Computed values

revPBE run on ordered Zr0.25Ti0.75O2 in C222, +3% uniaxial strain along [001], other dimensions held finished: computed band-gap energy = 2.23 eV
r2SCAN run on cubic SrSnO3 in Pm-3m finished: computed band-gap energy = 1.71 eV; vs experiment: SrSnO3 (Pnma): band gap 4.16 eV
GW (G0W0 from PBE) run on cubic Ca3PCl3, +1.2% shear strain between [110] and [001] finished: computed band-gap energy = 3.41 eV
PBEsol run on Hg2SnS3 in P-3m1, on the lattice of Cd2SnS3 finished: computed band-gap energy = 0.00 eV
PBE0 run on HfPtSi in F-43m, at 16 GPa finished: computed band-gap energy = 2.56 eV
LDA run on Sn2TiMo2S10 in P-3m1 finished: computed band-gap energy = 0.00 eV
HSE06@PBE run on In3P2As in I-4m2 finished: computed band-gap energy = 1.09 eV
GW (G0W0 from PBE) run on ReO3-type AlF3 finished: computed band-gap energy = 12.48 eV; vs experiment: AlF3 (R-3c): band gap 11.0 eV (approximate value)